formula; symmetry; method; lowest optical-branch frequency at the BZ center (negative for an imaginary mode) [cm-1]
LiAc2OsSe6; Fm-3m; BEEF-vdW; -85.23
PtCo4Ni3; Pmm2; r²SCAN; 22.82